Formula  Space group  System  Functional  Tr(κ_L)/3 at 300 K from DFT (r2SCAN) and the Boltzmann transport equation [W/mK]  Minimum principal component of κ_ph(300 K) from the BTE at the r²SCAN level [W/mK]  Anisotropy factor κ_lat(max)/κ_lat(min) at T = 300 K from the BTE with the r2SCAN meta-GGA  Mean relative phonon linewidth at 300 K (BTE, r2SCAN) [%]  Proportion of κ_L due to wave-like phonon tunnelling at 300 K (Boltzmann equation, r2SCAN) [%]
ZrAuIn  #216  temperature: 300  Boltzmann equation in r2SCAN  12.75  12.75  1.00  0.53  0.49